Simulation summary

Calculations on SnTi2SSe5 [P3m1, no. 156] (constrained to the Hf2SnSSe5 lattice) with HSE06+D3(BJ) yield a theoretical minimum vertical band gap of 0.833 eV.

Calculations on Li2HPSe4 [P1] with GW (G0W0@r²SCAN) yield a theoretical minimum vertical band gap of 3.398 eV.

Calculations on WMoZrO8 [Cm, no. 8] with HSE06 hybrid DFT yield a theoretical minimum vertical band gap of 4.215 eV.

Calculations on Zn6HgCdTe8 [Cm, no. 8] with PBEsol0 yield a theoretical minimum vertical band gap of 2.000 eV.